{"compound": "methylated amorphous SiO₂ as a model for SiOCH, with 2.8 Si–CH₃ nm⁻² and 1.4 OH nm⁻²", "system": "N2H4 adsorbed on a full inhibitor layer of acetic acid (bound by AcOH + OH* → C2H3O2* + H2O; 0.7 per nm²), 1.45 nm² supercell", "method": "ωB97M-V//r²SCAN+rVV10", "remark": "r2SCAN+rVV10 missed its lab check on layers' densities and losses; one patch of a glass that a learned potential made; the slab may have a lower form", "molecular adsorption energy (negative if bound) [eV]": -0.48}
{"compound": "clean (100)-oriented TiN surface", "system": "tris(methylcyclopentadienyl)yttrium adsorbed on a full inhibitor layer of butanethiol (bound by BuSH → C4H9S* + ½ H2; 5.6 per nm²), 1.78 nm² supercell", "method": "rev-vdW-DF2//r²SCAN+rVV10", "remark": "not checked against measurements; its electronic state is in doubt; the reference layer relaxed to a lower form", "molecular adsorption energy (negative if bound) [eV]": -0.48}
{"compound": "amine-functionalized monoclinic HfO₂(001) bearing 3.8 bridging NH₂ and 3.8 bridging OH groups per square nanometer", "system": "MoO2Cl2 adsorbed on a full inhibitor layer of aniline (bound by aniline + NH2* → C6H6N* + NH3; 3.8 per nm²), less one molecule per cell,, 1.06 nm² supercell", "method": "optB88-vdW//r²SCAN+rVV10", "remark": "not checked against measurements; the slab has a lower form", "molecular adsorption energy (negative if bound) [eV]": -1.39}
{"compound": "clean (110) surface of molybdenum", "system": "MoCl5 adsorbed on a full inhibitor layer of phenylphosphonic acid (bound by PhPO3H2 → PC6H6O3* + ½ H2; 2.0 per nm²), 1.54 nm² supercell", "method": "optB88-vdW//r²SCAN+rVV10", "remark": "not checked against measurements; the adsorbed precursor is ionized, so this holds only at about one per cell", "molecular adsorption energy (negative if bound) [eV]": -2.57}
{"compound": "clean (110) surface of tungsten", "system": "tris(cyclopentadienyl)lanthanum adsorbed on a full inhibitor layer of aniline (bound by aniline → C6H6N* + ½ H2; 2.7 per nm²), 1.48 nm² supercell", "method": "rev-vdW-DF2//r²SCAN+rVV10", "remark": "not checked against measurements", "molecular adsorption energy (negative if bound) [eV]": -0.99}
{"compound": "Cu(100), with half a layer of Cl in fourfold hollows (c(2×2))", "system": "HfCl4 adsorbed, 1.01 nm² cell", "method": "RPBE//r²SCAN+rVV10", "remark": "not checked against measurements", "molecular adsorption energy (negative if bound) [eV]": 0.33}
{"compound": "clean (0001) surface of ruthenium", "system": "bis(ethylcyclopentadienyl)ruthenium adsorbed on a full inhibitor layer of acetone (bound by acetone → C3H5O* + ½ H2; 4.4 per nm²), less one molecule per cell,, 1.57 nm² supercell", "method": "rev-vdW-DF2//r²SCAN+rVV10", "remark": "not checked against measurements", "molecular adsorption energy (negative if bound) [eV]": -0.99}